Computed values

compound, symmetry, method, rigidity modulus [GPa], Young's modulus (Y) [GPa]
Rb3BS3, P21/c, r2SCAN, 8, 21
ZrNb2C2, "Immm, #71", r2SCAN, 135, 332
Mn3Ga2O8, "C2/m, #12", r²SCAN+U, 65, 165
Hf6RePb2, "P-62m, #189", r²SCAN+rVV10, 42, 112
BiScO4, "P2/c, #13", r2SCAN, 69, 180
Ba4LaO(BO3)3, "Cm, #8", r2SCAN, 17, 47
CuMg2InS4, "I-42m, #121", r2SCAN, 23, 62
Sr3Pd2Au3, Cmcm, r2SCAN, 17, 46
CeMgSbN, P4/nmm, r²SCAN+rVV10, 39, 98
Ti6ON, "P-31c, #163", r2SCAN, 102, 255
ZrNbPt6, "P4/mmm, #123", PBEsol, 104, 277
Mg2V4O9, "C2/c, #15", r2SCAN, 96, 248
V4As3, "C2/m, #12", r2SCAN, 80, 193
Ag2IrO4, "C2/m, #12", r2SCAN, 39, 105
BiCuSe, "Pmn21, #31", r2SCAN, 22, 61
Y3As2Te, "I4/mmm, #139", r2SCAN, 50, 123